Simulation summary

With PBEsol, we obtain for C diffusing along the Σ7 (321) grain boundary with symmetric tilt about [-111] in face-centred cubic Cu (remark: the same calculation in r2SCAN missed its lab check) a C_i migration barrier, [-111] direction of 0.87 eV and a C_i migration barrier, [1-45] direction of 0.87 eV. With PBEsol ΔSCF on r2SCAN+rVV10 geometries, we obtain for a Si atom (in SiH2; bonded to 2 H, and to 4 Mo of the surface) of reacted SiH3Cl (split into SiH2 (on Mo), H (on Mo) and Cl (on Mo)) on bare Mo(110) (coverage 0.89 per nm²) (remark: not checked against measurements; other products may be lower) a vacuum-referenced Si 2p3/2 BE shift (adsorbate-free substrate's work function added) from the gas-phase SiH₃Cl value for Si with bonds to 3 H and Cl of -3.97 eV. With DD-RSH-CAM, we obtain for Sr on Al's site in GaAl7N8 (space group Cm) (an ordered alloy, on the 2a site with 4 N neighbours at a mean 1.90 Å) (remark: a lower state may be missing; this method missed its lab check on levels) a free-to-bound emission linewidth at 300 K (electron capture in charge state 0) of 0.60 eV. With HSE06-D3(BJ)//r2SCAN+rVV10 with a ωB97M-V cluster correction, we obtain for the reaction Ga(CH3)2* + H* → GaCH3* + CH4(g) (elimination from an adsorbed fragment; the group's CH3 leaves with the other site's H, and its Ga atom bonds to that site) at two bonded surface atoms (Si-Ga(CH3)2 and Si-H) on otherwise passivated Si(110):H surface (1.25 nm² supercell) (remark: not checked against measurements) an activation energy Ea of 2.37 eV and a ΔE‡_rev (adsorbed products → TS) of 1.35 eV. With CCSD(T)//ωB97X-D3(BJ), we obtain for the gas-phase dissociative ionization e⁻ + TaCl4(NHMe) → TaCl3(NHMe)⁺ + Cl + 2 e⁻ (remark: not checked against measurements) a 0 K thermochemical threshold energy of 10.40 eV. With G0W0@ωB97X-D3(BJ)//ωB97X-D3(BJ), we obtain for gaseous Mo(Me-amd) (name: (N,N'-dimethylacetamidinato)molybdenum) (remark: not checked against measurements) an ionisation energy of occupied level 1, counted from the highest, degenerate levels grouped of 5.7 eV, an ionisation energy of occupied level 2, counted from the highest, degenerate levels grouped of 6.9 eV, an ionisation energy of occupied level 3, counted from the highest, degenerate levels grouped of 7.6 eV, an ionisation energy of occupied level 4, counted from the highest, degenerate levels grouped of 7.6 eV, an ionisation energy of occupied level 5, counted from the highest, degenerate levels grouped of 7.9 eV and an ionisation energy of occupied level 6, counted from the highest, degenerate levels grouped of 7.9 eV. With HSE06, we obtain for a F dopant on an O site paired with a Cl dopant on an O site in monoclinic zirconia (space group P2₁/c, monoclinic) (charge -1, spin 1/2, on the O site with 3 Zr at a mean 2.09 Å and the O site with 3 Zr at a mean 2.09 Å, about C1 symmetry, nucleus: Zr with 5 O at 2.11 to 2.27 Å, 1 F at 2.35 Å and 1 Cl at 2.41 Å, 4.52 Å from the atom with the most spin) (remark: not checked against measurements; this charge is never the stable one) a ⁹¹Zr quadrupole coupling constant CQ of -42.6 MHz and a quadrupolar asymmetry parameter ηQ of 0.50. With ωB97X-D3(BJ), we obtain for the reactant complex of the gas-phase protolysis NbH3Cp2 + HI → NbH2Cp2I + H2 (spin singlet) an interatomic distance for the H-H bond made in the reaction of 1.50 angstrom and a H–H Mayer bond order (bond formed in the reaction) of 0.10. With rev-vdW-DF2, we obtain for an ordered monolayer of the phosphonic acid C6H7O3P (R-PO(OH)2 → RPO3H* + H*, R = phenyl, H* on a surface anion) on pristine AlN(10-10) (molecules packed at 2.59 per nm², 2 to a cell) (remark: protons moved, so the layer isn't quite the equation's product) a ⟨N_bonds⟩ (molecule–surface) of 2 per molecule and a mean d(O_mol–Al_surf) of 1.77 angstrom. With rev-vdW-DF2, we obtain for the surface reaction CH₃C(CH₂)O(ads) + O(ads) → CH₃C(CH)O(ads) + OH(ads) on W(110) (remark: not checked against measurements) a ΔE_rxn (species adsorbed separately) of 0.71 eV. With harmonic transition-state theory on r2SCAN+rVV10//rev-vdW-DF2, we obtain for the reaction Cu(acac)2* → Cu(acac)* + acac* on Al-terminated θ-CuAl2(001) precovered with 2.7 CH3CH(CH2)CH3 per nm² (1.83 nm² cell, acac: acetylacetonate) (remark: the same calculation in rev-vdW-DF2 missed its lab check on clean surfaces' barriers; the surface itself rearranges; the layer rearranges into a higher form than its reference, and a lower one may exist; the search may have missed a lower arrangement of the layer; may be too fast, as any rise to the separated fragments isn't counted) a log10 γ (reaction probability per gas-phase collision with the surface, no blocking by the layer, 300 °C) of 0.0. Calculations on a Ca dopant on a Ga site in wurtzite gallium nitride (space group P6₃mc, hexagonal) (charge +1, spin 1, about Cs symmetry, nucleus: Ga with 4 N at 1.94 to 1.95 Å, 4.68 Å from the atom with the most spin, mean of 2 alike) with PBEsol on HSE06 geometries (remark: the sign means little, as η is near 1) yield an e²qQ/h for ⁶⁹Ga of 2.43 MHz. Calculations on an O atom (bonded to 3 In and 1 Zn; 3.57 Å from the defect) at interstitial H (charge +1; as a hydroxyl; nearest metals In at 2.5 Å, In at 2.5 Å, In at 2.8 Å, In at 3.0 Å and In at 3.3 Å) in amorphous indium gallium zinc oxide with an atomic ratio of In:Ga:Zn = 4:1:1 with r2SCAN (remark: not checked against measurements; a learned potential made the glass; without the cell's charged background, about 0.2 eV higher per unit of positive charge; with the core hole its sign may differ) yield an initial-state O 1s core-level binding energy shift relative to the O average in the defect-free film of 0.31 eV and a change in the atom's initial-state O 1s binding energy on introducing the defect of 0.10 eV. With PBEsol + Landauer transport, we obtain for Ti at the Σ7 (321)[-111] symmetric tilt grain boundary in fcc Rh (substituting for Rh, 3.7 solute atoms per nm²) (remark: the same calculation in r2SCAN missed its lab check on pure metals' clean boundaries; the solute hardly binds there; the solute's site lies off the boundary plane; may not be converged) a solute-induced increase in specific grain boundary resistance of 0.125 fΩ m², an area-specific resistance of 0.632 fΩ m², an average electron reflection coefficient of 59.2 % and a Landauer conductance per unit area of 0.9362 ×10¹⁵ S/m². Calculations on Al(iPrNC(CH3)NiPr)Cl₂ on Al-terminated NiAl(100) (iPr-amd: N,N'-diisopropylacetamidinate) with r2SCAN+rVV10//rev-vdW-DF2 (remark: the same calculation in rev-vdW-DF2 missed its lab check) yield an adsorption energy (negative values indicate binding) of -2.86 eV and a formation energy with Al(s), CH₄(g), NH₃(g), HCl(g) and H₂(g) as reference species of 0.90 eV. Calculations on the band of the antisymmetric Si-Cl stretch of Cl bonded to Si (mixed with the bend of GeH bonded to three Ge; 2 modes per cell) at the reacting site after the step SiH2Cl2(g) → SiHCl2* + H* (at the two atoms of one dimer (bare Ge and bare Ge)) on clean 2×1-reconstructed Ge(001) surface (cell area 2.6 nm²) with rev-vdW-DF2 (remark: the product may have lower forms) yield a harmonic vibrational frequency (intensity-weighted average) of 528 cm^-1. With DD-PBE0 on HSE06 geometries, we obtain for Cr on Al's site in α-Al2O3 (space group R-3c) (charge -1, spin 2, about C1 symmetry, nucleus: Cr with 6 O at 1.97 to 2.20 Å, part of the defect and with the most spin) an atomic spin population (Voronoi partitioning) of 3.650 electrons. Calculations on Fd-3m diamond doped to a level of 2.8×10²¹/cm³ by replacing 1.56% of its C with As (periodically doped with neutral impurities, r2SCAN cell parameters from before doping, excluding SOC) with TASK on r2SCAN geometries (remark: not checked against measurements) yield a shift of the lowest split CBM level upon doping of -0.311 eV, a spectral weight of the lowest sublevel of the split CBM of 51 %, an E(2nd-lowest split CBM level, doped) − E_CBM(undoped) of -0.099 eV and a fraction of conduction-band-edge spectral weight in the second lowest of the split levels of 47 %. Calculations on an Ag dopant on a Ga site in CuAu-type In₀.₅Ga₀.₅As (ordered alloy, lowest-energy configuration for each charge state) with HSE06 (remark: the spin is unsure; it may have changed its form; not checked against measurements) yield a formation-energy shift for charge state 0 at -1% strain under uniaxial stress along [100] of the tetragonal cell of 39 meV. Calculations on a bilayer of GaSe-type Ga2SSe (Se-Ga-Ga-S from the bottom) on GaS sliding from AbbA BaaB to AbbA CbbC stacking (site order bottom to top, uppercase = anion, coherently strained layers) with optB86b-vdW (remark: not checked against measurements) yield a lattice parameter a of 3.636 angstrom, a change in the electrostatic potential step (top vacuum minus bottom vacuum) of 2.3 mV and an out-of-plane 2D switchable polarisation (magnitude of ΔPz/2) of 0.010 pC/m. With HSE06 on r2SCAN geometries, we obtain for an O atom (bonded to 2 In and 1 Ga; 3.54 Å from the defect) at an O vacancy holding one H (charge +1; as H on metal; the missing O was bonded to 1 In, 2 Ga and 1 Zn; nearest metals Ga at 1.9 Å, In at 2.4 Å, Zn at 2.5 Å, Ga at 2.6 Å and Ga at 3.5 Å) in amorphous In-Ga-Zn oxide (In:Ga:Zn = 3:2:1) (remark: such values missed their lab check; a learned potential made the glass) a ¹⁷O quadrupole coupling C_Q (eQV_zz/h) of 2.32 MHz. Calculations on dissolved Rh in HfC (hafnium carbide) (space group Fm-3m, cubic) (rich limits from the elemental reference phases or the onset of spontaneous vacancy formation, neglecting secondary compound phases) with PBEsol on r2SCAN geometries (remark: the same calculation in r2SCAN missed its lab check; this route is in doubt) yield an activation energy for Hf-vacancy-mediated diffusion at equilibrium under Hf-rich conditions, referenced to the most stable site of 11.20 eV and an activation energy for Hf-vacancy-mediated diffusion at equilibrium under C-rich conditions, referenced to the most stable site of 9.98 eV. Calculations on substitutional Al on Si sites at the (111) twin boundary of MnP-type NiSi (Si-site substitution at the site of greatest compression, GB area per solute 1.14 nm²) with r2SCAN (remark: not checked against measurements) yield a segregation energy relative to a substitutional site in bulk NiSi (negative = favorable segregation) of 0.11 eV. With TASK, we obtain for oxygen vacancy near the a-La₂O₃/a-SiO₂ interface (at a depth of 4.1 Å in amorphous La₂O₃ from interface 1, 4-fold coordinated by La) (remark: one site in one model; a nearby site is lower; a lower state of another sort isn't counted; not converged with the cell's size; a lower structure may be missing; the same calculation in HSE06 missed its lab check) an effective electron correlation energy, U_eff, of the defect in charge state +1 of 0.99 eV.